Simulation summary

When YAlO3 [Imma] (under uniaxial strain of -3% in the [100] direction) is calculated with DD-r2SCANH+SOC, the calculated smallest direct gap is 7.238 eV.
We ran DD-r2SCANH on Mg2GeO4 [Fd-3m] (biaxial ε∥ = -1%, (001) plane) and found that its calculated smallest direct gap is 7.174 eV. As measured, Mg2GeO4 (spinel, Fd-3m) has an optical gap of 5.1 eV (film, spectroscopic ellipsometry).